Computed values

## PdTe2 [P-3m1], (11-20) surface, 8.1 Å film
DFT (r2SCAN) results
remark: doubtful: it includes the strain energy of another functional's geometry
E_surf: 0.6 J m-2

## α-ZrSi [Pnma], (010) surface, 3.8 Å film
DFT-PBE results
remark: doubtful: it includes the strain energy of another functional's geometry
E_surf: 1.9 J m-2

## baddeleyite (ZrO2), (010) facet, 10.5 Å film
rigid-ion Morse (force field) results
E_surf: 3.9 J m-2
experimental value: ZrO2 (monoclinic, P21/c): mean surface energy 1.9 J/m² (surface enthalpy, derived from calorimetric data)

## TiRe [Cmmm, no. 65], (010) facet, 13.7 Å film
DFT-PBE results
E_surf: 2.5 J m-2

## L12 ScIn3, (111) facet, 7.7 Å film
WC results
remark: doubtful: it includes the strain energy of another functional's geometry
E_surf: 0.8 J m-2

## orthorhombic MgSiN2, (100) facet, 5.3 Å film
DFT-PBEsol results
E_surf: 1.9 J m-2

## hexagonal NiSe [P63/mmc, no. 194], (10-10) facet, 6.3 Å film
DFT-PBEsol results
E_surf: 0.6 J m-2

## NbRuCoAl [P4mm, no. 99], (110) facet, 8.7 Å film
LDA (VWN) results
remark: doubtful: it includes the strain energy of another functional's geometry
E_surf: 2.1 J m-2